Simulation summary

1. cubic iridium (Fm-3m), randomly distributed H interstitials, 2.9 defects per 100 lattice sites: DFT-PBEsol shortest distance from H to the nearest H 2.67 Å, shortest distance from H to the nearest Ir 1.88 Å, shortest distance from Ir to the nearest Ir 2.66 Å